{"compound": "Cd₆S₂TeSe₃", "space_group": "Cm", "method": "PET-MAD-S 1.6 (machine-learned potential)", "transverse speed of sound in a polycrystal [km/s]": 1.679, "elastic Debye temperature [K]": 184.0}
{"compound": "Nb5Mo3", "space_group": "P4/mmm", "system": "-1% biaxial strain in the (100) plane", "method": "r²SCAN", "remark": "without LO-TO splitting", "highest zone-center phonon frequency [cm⁻¹]": 255}